DFT results

WMo2Pt (P42/mmc) was studied in sX-LDA, where its computed band gap equals 0.00 eV.
ZrSiC2 (R3m) was studied in DFT (r2SCAN), where its hole mass (harmonic mean over directions) equals 0.820 m_e.
NaLiBF5 (C2/c) was studied in G0W0+BSE, where its binding energy of the lowest direct exciton equals 2.149 eV, its energy of the lowest bright exciton equals 9.923 eV and its refractive index at 589 nm with excitons equals 1.322.
Within DFT (r2SCAN), Ba2Ca2SiGeTe8 (Pm) is found to have a hole mass (harmonic mean over directions) of 0.452 m_e.
Within PET-OMat-S (machine-learned potential), Cu4Cd2SiGeS8 (Pm) is found to have a volume of 19.9 Å³ per atom.
Within DFT (r2SCAN), kesterite-type Cu2ZnGeTe4 (-0.5% biaxial strain parallel to (110)) is found to have an energy relative to the unstrained cell of 0.452 meV/atom and a mean in-plane stress, positive in tension of -0.536 GPa.
Within r2SCAN+SOC, Sr2Au2ZnSi5 (Amm2) is found to have a density of states within about 0.2 eV of the Fermi level of 0.345 states/eV per atom.
Within DFT (PBEsol), La4YLiS8 (I-4) is found to have a hole mass (harmonic mean over directions) of 0.794 m_e, a shear modulus (Hill average) of 35.99 GPa, a Young's modulus (Hill average) of 92.64 GPa, an elastic constant C11 of 134.1 GPa, an elastic constant C12 of 33.92 GPa and an elastic constant C13 of 46.73 GPa.